crystal	space group	method	result
Sr2AgZn3	Cm	r2SCAN meta-GGA	D(EF) 0.62 per eV per atom
Na6PbO5	I4mm	r²SCAN shifted to the HSE06 gap	n(E ⊥ c) at 589 nm 1.89; refractive index at 589 nm for light polarized along c 1.85
Sr3Au3Ga8	C2/m	r2SCAN meta-GGA	interband ε2 at 3 eV 12; interband ε2 at 5 eV 5.4
K2Cm2Ti3O10	I4/mmm	r2SCAN meta-GGA	3d orbital population per Ti atom (occupied states) 2.0; occupied Ti 3d band centre relative to the VBM -3.40 eV; 2p orbital population per O atom (occupied states) 4.9; occupied O 2p band centre relative to the VBM -2.46 eV
La4PtTeSe2	P2/m	r²SCAN+rVV10	elastic modulus c46 13.4 GPa
NiV9O15	P-1	r²SCAN+U	elastic modulus c24 3.3 GPa; elastic modulus c25 1.4 GPa; elastic modulus c26 -4.9 GPa; elastic modulus c34 -1.1 GPa; elastic modulus c35 1.8 GPa; elastic modulus c36 7.6 GPa
Ti3W2O12	Pbcn	r2SCAN meta-GGA	Vzz at the W nucleus 5.04 ×10²¹ V/m²; EFG asymmetry parameter η at the W site 0.34
Ag3AuSe2	I4132	r2SCAN meta-GGA	avg. Bader vol. (Ag) 18.6 Å^3; avg. Bader vol. (Au) 21.7 Å^3; avg. Bader vol. (Se) 24.4 Å^3
ZnGa4Al7	P-3m1	r2SCAN meta-GGA	volume-normalized absorption cross section of a small nanosphere in water (400–700 nm) 2.2 μm²/μm³; volume-normalized absorption cross section of a small nanosphere in water (700–1350 nm) 0.68 μm²/μm³
Cu4AlSi	Cmcm	r2SCAN meta-GGA	optical dielectric constant (real part, 633 nm) -7.9; Im(ε) at 633 nm 15
Sr2GdOsO6	P21/c	r2SCAN meta-GGA	hole effective mass at 7° from the c* axis 1.9 m0; hole effective mass along [010] 3.7 m0; hole effective mass mh* at 7° from [100] 3.9 m0
Ca2Ni2Al3	C2/m	r2SCAN meta-GGA	interband ε2 at 0.5 eV 48; interband ε2 at 0.75 eV 45; interband ε2 at 1 eV 28; interband ε2 at 1.25 eV 21; interband ε2 at 1.5 eV 17; interband ε2 at 2 eV 14
VW3Mo4	Pmmm	r2SCAN meta-GGA	width of the photon-energy range with hyperbolic dispersion 0.00 eV; mean ε2 over 800–2500 nm (interband only, no Drude term) 28
HfTa2C2	Immm	r2SCAN meta-GGA	formation energy per atom -0.8 eV/atom
tetragonal KCuF3	I4/mcm	r2SCAN meta-GGA	mh* (ab plane) 2.6 m0; c-axis hole effective mass 6.0 m0
Sc2Cu2Sn	P4/mbm	r2SCAN meta-GGA	bare Drude plasma energy 3.98 eV; lowest unscreened intraband plasma energy over electric-field directions 2.41 eV; first (lowest) plasmon energy 14.04 eV; solar absorptivity of the opaque material 41 %; fraction of daylight transmitted by a 10-nm-thick film 22 %; width of the photon-energy range with hyperbolic dispersion 0.00 eV